Computed values

trigonal SnCa2PF3 (P-3m1) was studied in r2SCAN, where its computed lowest direct bandgap equals 1.65 eV.
orthorhombic Ba2AsO4F (Pnnm) was studied in r2SCAN, where its computed lowest direct bandgap equals 4.94 eV.
orthorhombic Al3BiO6 (Pcca) was studied in r2SCAN+rVV10, where its computed lowest direct bandgap equals 2.84 eV.
Within r2SCAN+rVV10, orthorhombic SnPdS3 (Pbam) is found to have a computed lowest direct bandgap of 1.73 eV.
Within r2SCAN+rVV10, monoclinic TaNF2 (P2_1) is found to have a computed lowest direct bandgap of 2.21 eV.
Within r2SCAN+rVV10, MgBeS2 (P41212) is found to have a computed lowest direct bandgap of 4.57 eV.
Within r2SCAN+U, monoclinic V3MgSi2O8 (C2/c) is found to have a computed lowest direct bandgap of 2.75 eV.
rhombohedral HgCsTeO3 (R-3m) was studied in HSE06, where its computed lowest direct bandgap equals 3.92 eV and its computed E_g (with SOC) equals 3.46 eV.
PbFe2O4 (P21) was studied in HSE06, where its computed lowest direct bandgap equals 3.95 eV, its density equals 5.78 g/cm³ and its decomposition energy (negative if stable) equals 9 meV atom⁻¹.
triclinic CoSrSb2S5 (P-1) was studied in r2SCAN, where its computed lowest direct bandgap equals 1.21 eV.
Sr3Co2O5(OH)2·2H2O (C2) was studied in r2SCAN+U+rVV10, where its computed lowest direct bandgap equals 1.55 eV.
Within HSE06, CuHgF7 (C2/c) is found to have a computed lowest direct bandgap of 2.70 eV.